r2SCAN+rVV10 run on one Mo atom on free-standing pristine monolayer h-BN, at 4% biaxial tension, where it lands finished: QTAIM charge of Mo = 0.07 e, Hirshfeld spin moment of Mo = 5.66 μB, spin moment of the whole cell (N↑ − N↓) = 6 μB, minimum Mo–N distance = 2.89 angstrom, minimum Mo–B distance = 3.19 angstrom
r2SCAN run on amorphous Al2O3 capacitor with Mo(110) electrodes and 6.2 excess O atoms per nm², Mo atom (bonded to 1 H at 1.89 Å, 1 O at 2.14 Å and 6 Mo at 2.61 to 3.21 Å; bonded to the added H; in the electrode's outer plane) at interstitial H (1.1 Å outside the electrode's outer plane) in a stack (remark: one small model of the interface; the stack has a lower, rebuilt form) finished: ground-state net Bader charge on the molybdenum atom = 0.39 e
r2SCAN on r2SCAN+rVV10 geometries run on uncovered (110) face of molybdenum, surface Mo atom (bonded to 10 Mo, and to C and Zn of the adsorbate; 0.2 Å above the adsorbate-free surface's top heavy atom) beside intact adsorbed ZnEt2, θ = 0.89 nm⁻² (remark: at best metastable, as a reacted form is lower) finished: net Bader charge of the molybdenum atom in the ground state = 0.21 e, Bader charge on Mo in the core-hole state, including the charge of the hole = -0.25 e
r2SCAN+rVV10 run on one Mo atom on a free-standing octahedral (1T) ZrS2 monolayer missing one S atom from its upper face, adsorbed state for incidence from below finished: QTAIM charge of Mo = 0.39 e, Hirshfeld spin moment of Mo = 1.43 μB, spin moment of the whole cell (N↑ − N↓) = 2 μB, minimum Mo–S distance = 2.33 angstrom, minimum Mo–Zr distance = 2.89 angstrom
r2SCAN run on tetragonal WSi2 (I4/mmm), vacancy-mediated migration of molybdenum, substitutional on the W site, paired with V_W (remark: a structure wasn't relaxed in its final electronic state) finished: Bader charge of Mo in the lowest-energy configuration = 0.17 e, magnetic moment of the molybdenum atom in the minimum-energy configuration = 0.0 μB, relaxation volume in the lowest-energy state = -2.9 Å3, nearest molybdenum-silicon separation in the lowest-energy state = 2.60 angstrom, nearest molybdenum-tungsten separation in the lowest-energy state = 3.21 angstrom
r2SCAN on r2SCAN+rVV10 geometries run on bare Ru(0001), Mo atom (in Cl2Mo; bonded to 2 Cl, and to 4 Ru of the surface) of the adsorbed product of the step MoCl3* → MoCl2* + Cl* (earlier: MoCl5 dissociates at its bond to Cl, then the fragment gives Cl to the face), coverage 0.99 per nm² (remark: the product may have lower forms) finished: net Bader charge of the molybdenum atom in the ground state = 1.02 e, Bader charge on Mo in the core-hole state, including the charge of the hole = 0.63 e, core-hole-induced increase in the adsorbate's Bader electron count (overestimates CT) = 1.30
r2SCAN run on an extra Mo atom in amorphous Ru46W28N26, relaxed from the largest voids, mean over sites (remark: a learned potential made the glass) finished: electrons lost by Mo at the lowest-barrier hop's transition state (Bader analysis) = 1.22 e, Bader atomic volume of Mo at the saddle point of the lowest-barrier jump = 12.6 Å3, m_Mo at the transition state (TS) of the lowest-barrier hop = 0.0 μB, Mo nearest-neighbor distance in the transition state of the easiest hop = 2.02 angstrom
r2SCAN run on an extra Mo atom in amorphous W4N, relaxed from the largest voids, mean over sites (remark: a learned potential made the glass) finished: electrons lost by Mo at its resting site (Bader analysis) = 0.50 e, V_Bader(Mo) at the energy minimum = 13.9 Å3, μ(Mo) at the equilibrium site = 0.0 μB, minimum interatomic distance to Mo at its resting site = 2.07 angstrom
r2SCAN run on additional molybdenum atom in the amorphous Si4O5N2 matrix, q = +2, average of the lowest-energy sites of the cells (remark: a learned potential made the glass) finished: QTAIM charge of Mo = 1.38 e, spin moment of the whole cell (N↑ − N↓) = 4 μB
r2SCAN+rVV10 run on single Mo atom on freestanding 1H-WSe2 monolayer with one Se vacancy in the top Se layer, deposited from above, final relaxed position finished: QTAIM charge of Mo = 0.44 e, Hirshfeld spin moment of Mo = 1.84 μB, spin moment of the whole cell (N↑ − N↓) = 2 μB, minimum Mo–W distance = 2.57 angstrom
r2SCAN on r2SCAN+rVV10 geometries run on fully oxygen-covered TiN(111), with the O adatoms extending the N sublattice and a third of them carrying H, Mo atom (in C8H27MoN4; bonded to 4 N, and to O of the surface) of reacted Mo(NMe2)4 (turned into C8H27MoN4 (with H3 from the slab, on O)), θ = 1.08 nm⁻² (remark: an idealized termination; other products may be lower) finished: net Bader charge of the molybdenum atom in the ground state = 1.63 e, Bader charge on Mo in the core-hole state, including the charge of the hole = 1.30 e, core-hole-induced increase in the adsorbate's Bader electron count (overestimates CT) = 1.09
r2SCAN run on Nb2N (P-31m), Mo on Nb's site finished: q_Bader(Mo) = 0.35 e, magnetic moment on the Mo atom = 0.0 μB, relaxation volume = -2.0 Å3, minimum Mo-N distance = 2.11 angstrom